Calculated properties

r2SCAN run on Ti2Nb2CN3 [C2/m], (010) surface, 4.6 Å film finished: DOS near EF (about ±0.2 eV) = 0.538 states/eV per atom